First-principles data

Calculations on KCuC2 (potassium copper carbide) (P4/mmm, No. 123) with HSE06 yield a crystallographic density Dx of 2.265 g/cc, a mean nearest-neighbor separation of 1.866 Å, a cell length a of 4.327 Å, a unit-cell parameter c of 4.959 Å and a mean bond length at the K site for 8-fold coordination of 3.122 Å.

With LDA, we obtain for SiGeS4 (I-4, No. 82) ((1,1) superlattice) a calculated E_gap of 2.3 eV.

Calculations on AlB2-type YB2 (P6/mmm) with SevenNet-0 (machine-learned potential) yield a compression modulus of 148 GPa.

Calculations on Fe4Ti2SiGe (P4/mmm, No. 123) ((3,3) superlattice) with r²SCAN (remark: doubtful) yield an electron effective mass m* of 1.34 m_e.